When PdSnSe2 in R-3m is calculated with PBEsol, the bulk modulus is 84 GPa. We ran HSE06 on a (112̄0)-oriented surface of Al₃Cu₄ in R3m (6.8 Å film) and found that its density of states within about 0.2 eV of the Fermi level is 0.227 states/eV per atom.